DFT results

## 9R-SZn
r2SCAN meta-GGA results
calculated smallest direct gap: 2.752 eV
measured: SZn (zinc blende, F-43m): band gap 3.7 eV

## monoclinic ordered MgPb2I5.5Br0.5 [Pm]
rVV10 results
density: 5.527 g/cm³
mean distance to the nearest neighbour: 3.139 Å
lattice constant a: 7.621 Å
lattice constant b: 4.425 Å
lattice constant c: 21.10 Å
β of the conventional cell: 96.59 °

## Li4SnSiS6 [Cm]
CAM-B3LYP results
calculated band gap: 5.4 eV

## cubic O2W [Fm-3m]
DFT (PBEsol) results
calculated band gap: 0.0 eV

## La2Ir3PdSi4 [P-4m2]
HSE06 hybrid DFT results
energy of formation: -1.1 eV per atom

## NiCr2TiSe6 [R3]
r2SCAN meta-GGA results
density of states within about 0.2 eV of the Fermi level: 0.106 states/eV per atom
spin polarisation near the Fermi level: 95.14 %
largest spin moment on one atom: 3.071 μB

## monoclinic Li2O4SiZn [C2/m]
GAM results
hole mass (harmonic mean over directions): 1.340 m_e

## monoclinic NpSi2 [C2/c], +2% biaxial strain in the (010) plane
PET-OMat-S (machine-learned potential) results
volume: 19 Å³ per atom

## rhombohedral ordered InTe0.5Se0.25S0.25 [R3m], +0.75% biaxial strain in the (0001) plane
PET-OMat-S+D3(BJ) (machine-learned potential) results
volume: 32 Å³ per atom

## trigonal Al2C4Ti3W3 [P3m1]
r2SCAN meta-GGA results
density of states within about 0.4 eV of the Fermi level: 0.371 states/eV per atom

## monoclinic Br2NbO [C2]
r²SCAN+D3(BJ) results
volume: 23 Å³ per atom

## tetragonal Al2As3In4Sb3 [P-4m2], -1.2% biaxial strain in the (001) plane
TASK results
remark: doubtful
extinction coefficient at 589 nm: 0.365

## cubic BiBr6InRb2 [Fm-3m], on the lattice of Rb2InBiI6
HSE06 hybrid DFT results
onset of strong absorption (10 per μm): 3.094 eV
reflectance at 589 nm: 11.92 %
refractive index at 589 nm: 2.055
extinction coefficient at 589 nm: 0.000
refractive index at 193 nm: 1.071
extinction coefficient at 193 nm: 0.652

## AgCu3Ga3 [I4mm], on the lattice of AgCu3Al3
HSE06 hybrid DFT results
calculated band gap: 0.0 eV

## monoclinic O8PbSn3 [Pm]
r2SCAN meta-GGA results
lattice constant a: 5.443 Å
lattice constant b: 3.376 Å
lattice constant c: 7.908 Å
density: 7.902 g/cm³
mean distance to the nearest neighbour: 2.116 Å
β of the conventional cell: 90.04 °

## Zr5Te4 [I4/m], -3% biaxial strain in the (001) plane
DFT (PBEsol) results
calculated band gap: 0.0 eV